First-principles data

TiSi2 [Fddd], free-standing 2.98 nm thick (001) film, with a the shortest axis and c the longest, 14 atomic layers, with 5.1 H atoms/nm² adsorbed in an ordered layer on the top face, 300 K, current along [1-10], by projection on atomic spheres | r2SCAN | share of the ballistic conductance (on the adsorbed H) 0.1 % | share of the ballistic conductance (layer 1 from the top, Ti/Si) 8.6 % | share of the ballistic conductance (layer 2 from the top, Ti/Si) 6.1 % | share of the ballistic conductance (layer 3 from the top, Ti/Si) 6.3 % | share of the ballistic conductance (layer 4 from the top, Ti/Si) 6.9 % | share of the ballistic conductance (layer 5 from the top, Ti/Si) 7.3 %